When Ag3Au5 (space group I4/mmm) is calculated with optB88-vdW, the density of states within about 0.4 eV of the Fermi level is 0.257 states/eV per atom.
We ran r²SCAN on Al substituting for Sn (site 2 of 3) in YNb6Sn6 (space group P6/mmm) (16.7% Al) and found that its density of states within about 0.4 eV of the Fermi level is 0.449 states/eV per atom.
We ran GGA-PBEsol on a neutral Si vacancy in ZrSiO (space group P4/nmm) (24-atom cell) and found that its density of states within about 0.4 eV of the Fermi level is 0.288 states/eV per atom.
We ran LDA on HfZr3TiN5 (space group R3m) and found that its density of states within about 0.4 eV of the Fermi level is 0.331 states/eV per atom.
When hexagonal K-Co-Ni-In compound KCoNiIn₉ (space group P6̄m2, #187) is calculated with LDA, the density of states within about 0.4 eV of the Fermi level is 0.316 states/eV per atom and the energy of mixing from KCo2In9 and KNi2In9 in the P6/mmm structure is 0.247 meV/atom.
We ran r2SCAN+rVV10 on Se7S (space group I4/mmm) and found that its density of states within about 0.4 eV of the Fermi level is 0.523 states/eV per atom.
When a neutral native Si interstitial in trigonal TaSiC₂ (space group P3m1, #156) (periodic cell with 36 atoms) is calculated with GGA-PBEsol, the density of states within about 0.4 eV of the Fermi level is 0.275 states/eV per atom.
When an In substitutional in fcc Al (doped with 12.5% indium) is calculated with r²SCAN, the density of states within about 0.4 eV of the Fermi level is 0.383 states/eV per atom.
We ran optB88-vdW on ThCr2Si2-type Pd₂LaAs₂ and found that its density of states within about 0.4 eV of the Fermi level is 0.353 states/eV per atom.
When a neutral In-on-Ta antisite defect in cubic Ta-In-Sn compound Ta₆InSn (space group Pm3̄, #200) (periodic cell with 32 atoms) is calculated with optB88-vdW, the density of states within about 0.4 eV of the Fermi level is 0.895 states/eV per atom.
We ran SCAN on a N atom occupying a C lattice site in trigonal TiMoC (titanium molybdenum carbide) (space group P3m1, #156) (1-in-9 replacement) and found that its density of states within about 0.4 eV of the Fermi level is 0.481 states/eV per atom.
We ran optB88-vdW on a P atom occupying a Sb lattice site in cubic Ti₃Sb (doped with 25% phosphorus) and found that its density of states within about 0.4 eV of the Fermi level is 1.268 states/eV per atom.
We ran r²SCAN on an In atom occupying an Ag lattice site in hexagonal Na-Ag compound NaAg₂ (space group P6/mmm, #191) (1-in-18 replacement) and found that its density of states within about 0.4 eV of the Fermi level is 0.263 states/eV per atom.
We ran PBE+D3(BJ) on a neutral Mo vacancy in hexagonal TaMoS₄ (tantalum molybdenum sulfide) (space group P6̄m2, #187) (24-atom supercell at +1% (0001) epitaxial strain) (remark: doubtful) and found that its density of states within about 0.4 eV of the Fermi level is 0.691 states/eV per atom.
We ran rev-vdW-DF2 on Sb substituting for Hf in WHfS2Se2 (space group P3m1) (1 in 4) and found that its density of states within about 0.4 eV of the Fermi level is 0.211 states/eV per atom.
We ran GGA-PBEsol on hexagonal Fe-Co compound FeCo₇ (space group P6̄m2, #187) (remark: doubtful) and found that its density of states within about 0.4 eV of the Fermi level is 1.049 states/eV per atom, its spin polarisation near the Fermi level is -49.18 % and its energy of mixing from Co and Fe in the P63/mmc structure is 20.23 meV/atom.